Computed values

InGaZnO4 quenched into the amorphous state at 270 K ps⁻¹, O atom (bonded to 1 In and 2 Ga at 1.84 to 2.12 Å), quenched sample no. 3, free of defects
functional: r²SCAN
remark: such values missed their lab check; a learned potential made the glass
C_Q(¹⁷O): 5.12 MHz
asymmetry parameter of the nuclear quadrupole interaction: 0.60

an isolated pair of neutral Kr and Xe atoms, lowest electronic state found, relative to the separate atoms
functional: scalar-relativistic MP2
remark: the same calculation in r2SCAN missed its lab check on noble gases' repulsion below 80 eV
interatomic potential energy U(r) at r = 0.35 Å: 7734.5 eV
interatomic potential energy U(r) at r = 0.4 Å: 5338.8 eV
interatomic potential energy U(r) at r = 0.7 Å: 986.9 eV
interatomic potential energy U(r) at r = 0.8 Å: 604.0 eV
interatomic potential energy U(r) at r = 0.9 Å: 386.3 eV
interatomic potential energy U(r) at r = 1 Å: 259.3 eV